Computed values

Calculations on a Ge vacancy near the interface of GeO2 on Ge(001) (3.5 Å into the Ge from interface 1, at a site bonded to 4 Ge) with HSE06 (remark: one site in one model; one charge is only metastable; a nearby site is lower; a lower state of another sort isn't counted; not converged with the cell's size; this method missed its lab check) yield a defect level for the vertical transition from charge +1 to 0, measured from the germanium valence band edge of -0.04 eV, a Franck-Condon shift in the final state of the +1 → 0 charge transition of 0.33 eV and a mass-weighted displacement ΔQ between charge states +1 and 0 of 4.7 amu^½ Å. Calculations on a Ge vacancy near the interface of SiO2 on Ge(001) (2.0 Å into the Ge from interface 1, at a site bonded to 4 Ge) with HSE06 (remark: one site in one model; one charge is only metastable; not converged with the cell's size; this method missed its lab check) yield a defect level for the vertical transition from charge -4 to -3, measured from the germanium valence band edge of 1.14 eV, a Franck-Condon shift in the final state of the -4 → -3 charge transition of 0.02 eV and a mass-weighted displacement ΔQ between charge states -3 and -4 of 3.2 amu^½ Å.